DFT results

β-trisilicon tetranitride, (Si_N–Al_Si) defect complex, on the N site with 3 Si neighbours at a mean 1.73 Å, net spin 1 μB at charge +3 and 0 μB at charge +2, in a metastable form at charge +3; HISS (remark: it has rearranged away from the named sites; one charge is never the lowest (negative U); such barriers missed their lab check, and real ones can be far lower); classical activation energy for hole capture at charge +2, from the CC diagram 0.09 eV; activation barrier for capture of a hole at charge +2, Marcus model 0.09 eV
α-quartz silicon(IV) oxide (P3221), (H_i–C_Si) defect complex, net spin 0 μB at charge +1 and 1 μB at charge 0, in a metastable form at charge +1; HISS (remark: it has rearranged away from the named sites; one charge is never the lowest (negative U); one vibration describes it poorly; such barriers missed their lab check, and real ones can be far lower); classical activation energy for hole capture at charge 0, from the CC diagram 1.39 eV; activation barrier for capture of a hole at charge 0, Marcus model 0.95 eV
anatase titanium(IV) oxide, Zn_Ti center, net spin 1 μB at charge +1 and 0 μB at charge 0; HISS (remark: the same atoms are lower as another defect; such barriers missed their lab check, and real ones can be far lower); electron capture barrier E_b (classical, CCD, initial charge state q = +1) 0.28 eV; Marcus barrier for conduction-band electron capture by the +1 charge state 0.26 eV
baddeleyite-type hafnium(IV) oxide, (V_O–Y_Hf) defect complex, on the O site with 3 Hf neighbours at a mean 2.08 Å, net spin 0 μB at charge +1 and 1 μB at charge 0, in a metastable form at charge 0; r2SCAN (remark: the host also self-traps holes; such barriers missed their lab check, and real ones can be far lower); classical activation energy for hole capture at charge 0, from the CC diagram 0.91 eV; activation barrier for capture of a hole at charge 0, Marcus model 0.72 eV
m-zirconium(IV) oxide, C_i center, net spin 1 μB at charge +3 and 0 μB at charge +2, in a metastable form at charge +2; HISS (remark: one charge is never the lowest (negative U); the host also self-traps holes; such barriers missed their lab check, and real ones can be far lower); classical activation energy for hole capture at charge +2, from the CC diagram 0.22 eV; activation barrier for capture of a hole at charge +2, Marcus model 0.20 eV
wurtzite gallium mononitride, (Be_Ga–B_Ga) defect complex, net spin 1 μB at charge 0 and 0 μB at charge -1; HSE06 (remark: the pair isn't bound at some charges; the carrier changes its orbital on the way; such barriers missed their lab check, and real ones can be far lower); electron capture barrier E_b (classical, CCD, initial charge state q = 0) 0.81 eV
3C-carborundum (F-43m), Mn_Si center, net spin 4 μB at charge -1 and 5 μB at charge -2; DD-r2SCAN (remark: the carrier changes its orbital on the way; such barriers missed their lab check, and real ones can be far lower); electron capture barrier E_b (classical, CCD, initial charge state q = -1) 0.00 eV; Marcus barrier for conduction-band electron capture by the -1 charge state 0.00 eV
α-Al2O3 (R-3c), Te on O's site, net spin 0 μB at charge +4 and 1 μB at charge +3; HISS (remark: it has rearranged away from the named sites; one charge is never the lowest (negative U); an unsure charge correction; from an extrapolated curve; such barriers missed their lab check, and real ones can be far lower); electron capture barrier E_b (classical, CCD, initial charge state q = +4) 2.24 eV
monoclinic gallium sesquioxide, (V_O–Al_Ga) defect complex, on the O site with 3 Ga neighbours at a mean 1.91 Å and the Ga site with 6 O neighbours at a mean 2.00 Å, net spin 1 μB at charge +1 and 0 μB at charge 0, in a metastable form at charge 0; HSE06 (remark: one charge is never the lowest (negative U); the pair isn't bound at some charges; such barriers missed their lab check, and real ones can be far lower); electron capture barrier E_b (classical, CCD, initial charge state q = +1) 0.01 eV; Marcus barrier for conduction-band electron capture by the +1 charge state 0.00 eV